Computed values

crystal	space group	system	theory	result
CdZnS2	P3m1	P3m1 order with 25% unlike pairs	LDA	volume per atom 22 Å³ per atom
Al2PAs	P-4m2	-	PBEsol	volume per atom 22 Å³ per atom
InGaAlN3	P3m1	-	HSE06@PBE	calculated minimum direct band gap 1.558 eV
Ag3Cu3Sn2	Pmm2	-	MACE-MPA-0 (machine-learned potential)	bulk modulus K 78 GPa